With MACE-MPA-0 (machine-learned potential), we obtain for TiTa [P4/nmm] (remark: doubtful: it relaxed to a cell whose proportions differ from the given one's by over 8%) a heat of formation of 0.1 eV atom⁻¹.
Calculations on the (001) surface of Ti3MoC3 [Cmcm] (6.4 Å thin film) with r2SCAN yield a N(E) within ~0.2 eV of E_F of 0.358 states/eV per atom.
Calculations on a neutral Al vacancy (V_{Al}) (12-fold site) in ScCoAl5 [P4/mmm] (supercell size: 28 atoms) with r2SCAN+rVV10 yield a N(E) within ~0.4 eV of E_F of 0.356 states/eV per atom.
Calculations on Hf5NbPd4Al6 [Amm2] with PET-OMAD-S (machine-learned potential) yield a highest Γ-point phonon frequency of the simulation cell of 312.1 1/cm.
Calculations on Ca4Cd2AsPSb2 [Cm] with PBEsol yield an energy at which optical absorption first reaches 10 per micrometre of 1.598 eV, a reflectance at 589 nm of 43.93 %, a refractive index n (λ = 589 nm) of 4.607, an Im(ñ) at 589 nm of 1.194, a refractive index n (λ = 193 nm) of 1.091 and an Im(ñ) at 193 nm of 1.848.
With r2SCAN, we obtain for S substituting for Se (site 1 of 2) in a sheet of Sb2Se3 (1 in 18) (remark: doubtful: the result may have an error that comes from the set-up or the analysis) an ionization energy of 5.1 eV.
With PBEsol, we obtain for Sn4GeSe5 [I4] (remark: without LO-TO splitting) an ω_max(Γ) of 137 1/cm.
Calculations on NbWMo [C2/m] with PBEsol yield a N(E) within ~0.2 eV of E_F of 0.486 states/eV per atom.
Measurements on undoped Cu2ZnSiSe4 (orthorhombic, wurtzite-derived, Pmn21) find a band gap of 2.2 eV. With mBEEF, we obtain for Cd substituting for Zn in Cu2ZnSiSe4 [Pmn21] (25% Cd) a theoretical largest gap near E_F of 1.012 eV and a theoretical HOMO-LUMO energy gap ΔE_HL of 1.012 eV.
With PET-MAD-S 1.6 (machine-learned potential), we obtain for Mg3Hf3Zr [P63/m] a heat of formation of 0.1 eV atom⁻¹.
Calculations on the (100) surface of Sr2Pt2Pd2P3 [I-4m2] (4.2 Å thin film) with r2SCAN yield an electron work function of 3.9 eV.
With r2SCAN, we obtain for a neutral C interstitial in Mg2NiIn8 [P4/mmm] (33-atom cell) a maximum displacement of a host atom from its unrelaxed position of 0.168 Å.
With r2SCAN, we obtain for the (010) surface of SnGe4Si [Cm] (8.2 Å film, hydrogen-capped) a theoretical minimum direct energy gap of 1.390 eV.
Calculations on WGe2 [I4/mmm] with HSE06 yield a N(E) within ~0.4 eV of E_F of 0.150 states/eV per atom.
With optPBE-vdW, we obtain for neutral Ga on the Ag site (Ga_{Ag}) in Ag2Ga3Al6 [R-3m] (supercell size: 44 atoms) a N(E) within ~0.4 eV of E_F of 0.340 states/eV per atom.
Calculations on the (11-20) surface of V2CS [R-3m] (9.1 Å thin film) with LDA (remark: doubtful: it includes the strain energy of another functional's geometry) yield a surface energy σ of 2.7 J/m2.